DFT results

orthorhombic Pt3Si by r2SCAN → shear modulus 48 GPa, Young's modulus 135 GPa
AgCO3 (space group C2/m) by optB86b-vdW → volume 12.6 Å³/atom
PbPt2O4 (space group P-1) by r2SCAN → volume 13.3 Å³/atom
MnTiCl5 (space group C2/m) by r2SCAN+U → net moment 0.00 μB/atom